DFT (r2SCAN) gives Ag2 Cd1 S4 Sn1 [Pmn21] a Frohlich coupling (hole) of 0.85 and a Frohlich coupling (electron) of 0.37. DFT (r2SCAN) gives CuGaTeSe [Cc] a Frohlich coupling (hole) of 0.20 and a Frohlich coupling (electron) of 0.099. DFT (r2SCAN) gives C1 Cd1 N2 [R-3m] a Frohlich coupling (hole) of 2.8 and a Frohlich coupling (electron) of 2.2. DFT (r2SCAN) predicts that CoSbS [Pbca] has a Frohlich coupling (hole) of 0.13 and a Frohlich coupling (electron) of 0.14. DFT (r2SCAN) gives ordered AlSb0.25As0.75 [P-43m] a Frohlich coupling (hole) of 0.24 and a Frohlich coupling (electron) of 0.15. DFT (r2SCAN) predicts that Al5C3N [P63/mmc] has a Frohlich coupling (hole) of 2.1 and a Frohlich coupling (electron) of 0.77. DFT (r2SCAN) predicts that monoclinic HfO2 [P21/c] has a Frohlich coupling (hole) of 3.7 and a Frohlich coupling (electron) of 2.8. DFT (r2SCAN) gives ordered ZnSe0.5S0.5 [P-4m2] a Frohlich coupling (hole) of 0.91 and a Frohlich coupling (electron) of 0.46. DFT (r2SCAN) predicts that Ce1 Hf3 O8 [P1] has a Frohlich coupling (hole) of 3.7. DFT (r2SCAN) gives Al2 As3 Ga1 [Cc] a Frohlich coupling (hole) of 0.26 and a Frohlich coupling (electron) of 0.22. DFT (r2SCAN) predicts that Ba1 Mg1 O6 Sr1 Te1 [F-43m] has a Frohlich coupling (hole) of 4.8 and a Frohlich coupling (electron) of 2.2. DFT (r2SCAN) predicts that In1 Se3 [P1] has a Frohlich coupling (hole) of 1.4 and a Frohlich coupling (electron) of 0.78.